Computed values

formula; space group; system; method; result
3R-MoSe2; R3m, no. 160; +1% biaxial strain in the (0001) plane; DFT-LDA; "energy relative to the unstrained cell 2.489 meV/atom; mean in-plane stress, positive in tension 2.231 GPa"
trigonal Zr2SeTe3; P3m1, no. 156; +1% biaxial strain in the (0001) plane; r2SCAN+rVV10; "energy relative to the unstrained cell 2.187 meV/atom; mean in-plane stress, positive in tension 1.191 GPa"
B2 PtAl; -; +1.5% biaxial strain in the (001) plane, other dimensions held; PET-OMAD-S (machine-learned potential); "energy relative to the unstrained cell 7.007 meV/atom; mean in-plane stress, positive in tension 5.031 GPa"
CdMgSSe; P3m1; +1.5% uniaxial strain along [1-100]; CHGNet 0.3.0 (machine-learned potential); "energy relative to the unstrained cell 0.288 meV/atom; uniaxial stress, positive in tension 0.251 GPa"